Simulation summary

At the PBE0-D3(BJ)/SMD//B3LYP-D4 level, the aqueous oxidation of the Si-H bond of SiH-H on an edge of a ten-atom cage cut from silicon and capped with H, as on a (100) face (a cluster model of silicon) by H2O2 (3 additional explicit water molecules, 1 M etchant, stepwise oxidation) (remark: this method missed its lab check; in ωB97M-V/SMD it lies below a neighboring minimum, so is no barrier from that side) shows a Gibbs free energy of the first transition state (Si-O bond formation and 2 H transfers) relative to the separated reactants at 25 °C of 93.7 kJ mol⁻¹. At the ωB97X-D3(BJ) level, gaseous RhCp(CO)(PH3)⁺ (doublet, cation of: carbonyl(cyclopentadienyl)(phosphine)rhodium) shows a shortest Rh–C bond length (central atom to ligand) of 1.933 Å, a longest Rh–C distance from the central atom to a ligand of 2.251 Å, a Rh-P internuclear distance of 2.297 Å, a C–Rh–Ct angle (Ct = cyclopentadienyl centroid) of 131 deg, a θ(C–Rh–P) of 95 deg and a Cp(centroid)–Rh–P angle of 129 deg. At the harmonic transition-state theory on optB88-vdW//rev-vdW-DF2 level, CH2NH2* → CHNH2* + H* on the Al-terminated RuAl(100) surface (remark: the same calculation in rev-vdW-DF2 missed its lab check on barriers) shows a log10 kf(200 °C) in s⁻¹ of -2.4, a log10 kf(300 °C) in s⁻¹ of 0.4, a log10 kf(400 °C) in s⁻¹ of 2.4 and a log10 of the site-normalized backward rate constant in s⁻¹ at unit coverages, 300 °C of 9.2. According to HSE06, oxygen interstitial (O_i) in amorphous In-Ga oxide with In:Ga = 1:2 (εF at the CBM, chemical potential from ½O2, site with a peroxo group for q = 0, binding Ga (1.95 Å) and In (2.18 Å) through one O, and two In (2.14, 2.15 Å) through the other) (remark: a learned potential made the glass; not checked against measurements, and a related check on crystals missed; one site in one model) has a defect formation energy, q = 0 of 0.63 eV. At the transition-state theory on rev-vdW-DF2//r²SCAN+rVV10 level, tetrakis(dimethylamido)hafnium adsorbed on a full inhibitor layer of aniline (bound by aniline + OH* → C6H6N* + H2O; 3.9 per nm²), less one molecule per cell, on amorphous Ta2O5 surface bearing 4.7 OH groups per nm² (1.27 nm² supercell) (remark: not checked against measurements; one patch of a glass that a learned potential made; the slab has a lower form; with estimated vibrations) shows a log10 of the molecular desorption rate constant in s⁻¹ at 150 °C of 12.5. At the r²SCAN+rVV10 level, polar o-ZrO2 with 3.12% of the cations replaced by Mg and 1.56% of the O sites left vacant as compensation (σ = 0, Zr31MgO63 SQS (one configuration), homogeneous P reversal through Pbcm, O anions traversing the metal planes) (remark: this method missed its lab check; real films switch at far lower fields) shows an intrinsic switching field from the maximum slope of the energy path, forward of 13.6 MV/cm and a backward-switching intrinsic Ec, from the steepest gradient of the energy–polarization path of 13.6 MV/cm. At the r²SCAN+rVV10 level, the 4-cation-layer rutile (P42/mnm) GeO2(110) slab in vacuum (lateral cell dimensions optimized, as-cut areas used, no adsorbates) (remark: not checked against measurements) shows a mean effective coordination number CN_eff for cation plane 1 from the top surface and its counterpart from the bottom surface of 5.2 and a mean effective coordination number CN_eff for cation plane 2 from the top surface and its counterpart from the bottom surface of 5.9. At the RPBE//rev-vdW-DF2 level, NCCN* → CCN* + N* on Ru(0001) shows an Ea from the adsorbed reactant of 0.48 eV. At the transition-state theory on r²SCAN+rVV10 level, the reaction Si-O + H2O → Si-OH + H-O of one molecule with one Si-O bond in Si42C10O64 model of amorphous silicon oxycarbide containing 9 at.% carbon and no hydrogen (for one representative 1.63 Å Si–O bond, attacked Si coordinated by 3 O and 1 C, leaving O by 2 Si, Si–O–Si angle 139°) (remark: not checked against measurements; the glass is a bond-switching model; other bonds change too; the highest of 3 saddles; rough, as the saddle's unstable mode wasn't resolved; no tunnelling or back reaction) shows a reaction rate per bond at 400 °C in equilibrium with a gas reservoir at 1 bar (log10 of the value in s⁻¹) of -10.7 and a reaction rate per bond at 900 °C in equilibrium with a gas reservoir at 1 bar (log10 of the value in s⁻¹) of -4.2. At the r²SCAN+rVV10 level, O2 on an initially clean (010) face of NiSi, orthorhombic Pnma cell, shortest axis b (coverage 0.89 per nm², reacted: split into 2 × O (on Si), 1 O-O bond opened) (remark: not checked against measurements; the thin slab distorts; the surface is metastable, as it has a lower form; other products may be lower) shows an adsorption energy with surface reaction, referenced to the gas-phase molecule (exothermic negative) of -7.51 eV. According to PBEsol, the close-packed ledge of type A, with a fourfold microfacet, on (111)-oriented surfaces of cubic copper in #225 (9-fold coordinated Cu atom (neighbors within 3.03 Å) on the stepped (112) surface with 5.8 Å wide terraces and unreconstructed single-layer steps) has an atomic shift from the bulk-truncated position perpendicular to the vicinal plane (positive toward the vacuum) of -0.03 Å, a mean bond-length relaxation (d − d_bulk)/d_bulk of -0.9 % and a centre of the occupied d band (εd − EF) of -2.58 eV. According to r²SCAN+rVV10, tricarbonyl(trimethylenemethane)ruthenium adsorbed on a full inhibitor layer of acetylacetone (enol) (bound by Hacac → C5H7O2* + ½ H2; 3.4 per nm²), less one molecule per cell, on TiN (100), bare (1.78 nm² supercell) (remark: not checked against measurements; its electronic state is in doubt) has an energy of molecular adsorption, with negative values meaning bound of -0.39 eV.